Computed values

When perovskite BaTiO₃ with 4 Ba replaced by Bi and 4 Ti by Sc in a supercell of 8 formula units (one SQS cell, zero stress, Cc symmetry) is calculated with r2SCAN+rVV10 (remark: not checked against measurements), the Bi effective coordination number is 4.8, the maximum displacement of bismuth atoms from their ideal sites is 0.76 Å, the mean titanium–ligand distance is 1.911 Å, the shortest Ti bond length is 1.773 Å, the Ti effective coordination number is 4.6 and the maximum displacement of titanium atoms from their ideal sites is 0.32 Å.